First-principles data

We ran rev-vdW-DF2//r2SCAN+rVV10 on (dimethylamino)trimethylsilane adsorbed on SiO2(101) (α-cristobalite, 4.9 surface Cl/nm²) (surface cell area 1.63 nm²) (remark: not checked against measurements) and found that its molecular E_ads, negative for exothermic adsorption is -0.38 eV.

When HfCl4 adsorbed on a full inhibitor layer of butanoic acid (bound by nPrCOOH + NH2* → C4H7O2* + NH3; 4.3 per nm²) on amorphous Si3N4 with 4.3 NH2 and 4.3 NH per nm² (1.16 nm² cell) is calculated with ωB97M-V//r2SCAN+rVV10 (remark: not checked against measurements; one patch of a glass that a learned potential made; the slab has a lower form), the molecular E_ads, negative for exothermic adsorption is -1.42 eV.

When tetrakis(dimethylamido)hafnium adsorbed on a full inhibitor layer of pyridine (bound by pyridine → C5H4N* + ½ H2; 4.5 per nm²), less one molecule per cell, on pristine (100) surface of TiN (surface cell area 1.78 nm²) is calculated with r2SCAN+rVV10 (remark: not checked against measurements; its electronic state is in doubt), the molecular E_ads, negative for exothermic adsorption is -0.71 eV.

We ran r2SCAN+rVV10 on tricarbonyl(trimethylenemethane)ruthenium adsorbed on a full inhibitor layer of ethanol (bound by EtOH → C2H5O* + ½ H2; 4.7 per nm²) on pristine Cu(111) (surface cell area 1.48 nm²) (remark: not checked against measurements) and found that its molecular E_ads, negative for exothermic adsorption is -0.39 eV.

We ran optB88-vdW//r2SCAN+rVV10 on ethanol adsorbed on a-TiO2 with an OH site density of 4.1 sites/nm² (surface cell area 1.46 nm²) (remark: not checked against measurements; one patch of a glass that a learned potential made) and found that its molecular E_ads, negative for exothermic adsorption is -1.16 eV.

We ran rev-vdW-DF2//r2SCAN+rVV10 on butanethiol adsorbed on pristine Ru(10-10) (surface cell area 0.92 nm²) (remark: this method missed its lab check on desorption; its electronic state is in doubt; r2SCAN+rVV10's magnetism here may be an artefact) and found that its molecular E_ads, negative for exothermic adsorption is -2.08 eV.

When bis(tert-butylimido)bis(dimethylamido)molybdenum adsorbed on a full inhibitor layer of aniline (bound by aniline + OH* → C6H6N* + H2O; 4.5 per nm²), less one molecule per cell, on amorphous Al2O3 with 7.2 OH per nm² (1.11 nm² cell) is calculated with HSE06-D3(BJ)//r2SCAN+rVV10 (remark: not checked against measurements; crowded by its periodic images; one patch of a glass that a learned potential made; the slab has a lower form), the molecular E_ads, negative for exothermic adsorption is -0.92 eV.

When MoCl5 adsorbed on a full inhibitor layer of methanesulfonic acid (bound by MeSO3H → CH3SO3* + ½ H2; 6.1 per nm²) on bare W(110) (1.48 nm² cell) is calculated with r2SCAN+rVV10 (remark: not checked against measurements; the adsorbed precursor is ionized, so this holds only at about one per cell), the molecular E_ads, negative for exothermic adsorption is -2.01 eV.

When MoCl5 adsorbed on a full inhibitor layer of acetic acid (bound by AcOH + OH* → C2H3O2* + H2O; 6.7 per nm²) on a-HfO2 with an OH site density of 6.7 sites/nm² (surface cell area 1.19 nm²) is calculated with HSE06-D3(BJ)//r2SCAN+rVV10 (remark: not checked against measurements; one patch of a glass that a learned potential made), the molecular E_ads, negative for exothermic adsorption is -1.41 eV.

We ran rev-vdW-DF2//r2SCAN+rVV10 on butanal adsorbed on pristine C54-TiSi2(001) (surface cell area 1.57 nm²) (remark: not checked against measurements; the adsorbed molecule has a nearly broken bond; the slab has a lower form) and found that its molecular E_ads, negative for exothermic adsorption is -2.27 eV.

When MoCl5 adsorbed on a full inhibitor layer of trimethoxy(propyl)silane (bound by Si(nPr)(OMe)3 → SiC5H13O2* + CH2O* + ½ H2; 2.0 per nm²), less one molecule per cell, on pristine Mo(110) (surface cell area 1.54 nm²) is calculated with r2SCAN+rVV10 (remark: not checked against measurements), the molecular E_ads, negative for exothermic adsorption is -7.28 eV.

When TiI4 adsorbed on Si(100) (2×1) reconstructed surface with every dimer atom capped by one H (surface cell area 1.18 nm²) is calculated with optB88-vdW//r2SCAN+rVV10 (remark: not checked against measurements), the molecular E_ads, negative for exothermic adsorption is -0.62 eV.